Computed values

DD-r2SCANH with spin-orbit coupling gives orthorhombic Au₄I₃Cl (space group No. 25) an Eg^dir − Eg (DD-r2SCANH) of 0.56 eV.

HSE06 predicts that rhombohedral potassium zinc arsenide (KZn₄As₃) (space group No. 166) has a theoretical band gap of 0.68 eV.

r2SCAN gives hexagonal YMgZn intermetallic (space group No. 189) a crystal density of 4.37 g/cm³, a formation energy with respect to competing phases of -18 meV per atom, a cohesive energy per atom of 2.75 eV per atom and a Fermi-level density of states of 0.71 per eV per atom.

the learned potential PET-OMATPES, at its own relaxed structure and not DFT's gives monoclinic copper manganese oxide (Cu₄Mn₃O₈) (space group No. 10) a V0 (MLIP-relaxed structure) of 12.26 Å³/atom, a formation energy from a machine learning potential at its own optimized geometries of -1.405 eV per atom and a machine-learned force field energy above the hull of competing phases at MLFF-optimised geometries of 26 meV per atom.

r2SCAN+U gives monoclinic thallium chromium oxide (Tl₃CrO₄) (space group No. 4) a volume per atom of 21.1 Å³/atom.

HSE06 predicts that trigonal BaCa₂Bi₂ intermetallic (space group No. 164) has a theoretical lowest direct bandgap of 1.73 eV.

r2SCAN gives VCo2Zn (space group Fm-3m) a theoretical band gap of 0.00 eV.

r2SCAN predicts that trigonal CaEu₃Si₂O₈ (space group No. 164) has a volume per atom of 13.8 Å³/atom.

r2SCAN+rVV10 predicts that rhombohedral thallium gallium fluoride (Tl₃GaF₆) (space group No. 148) has a volume per atom of 17.3 Å³/atom.

r2SCAN+U predicts that triclinic cobalt fluoride (Co₅F₁₄) (space group No. 2) has a net magnetization of 0.16 μ_B/atom.

HSE06 predicts that tetragonal AgAlSiTe₄ (space group No. 82) has a formation energy of -0.33 eV per atom.

HSE06 predicts that tetragonal SrZn(CO₃)₂ (space group No. 122) has a theoretical lowest direct bandgap of 6.26 eV.